First-principles data

When orthorhombic NbVO4 (Cmmm) (+1.5% biaxial strain in the (001) plane) is calculated with PBEsol (remark: not the ground state), the volume is 10.9 Å³/atom.
We ran PBE on rhombohedral ordered PbS0.75Se0.25 (R-3m) and found that its volume is 27.8 Å³/atom.
We ran PBE on monoclinic BiMn2VO7 (Cm) and found that its shortest distance from Mn to its first shell of neighbours is 1.896 Å and its longest distance from Mn to its first shell of neighbours is 2.166 Å.
We ran GFN1-xTB (tight binding) on monoclinic ordered Sn0.2Si0.8 (Cm) (+1% biaxial strain in the (010) plane, other dimensions held) and found that its energy relative to the unstrained cell is 2.817 meV/atom and its mean in-plane stress, positive in tension is 1.863 GPa.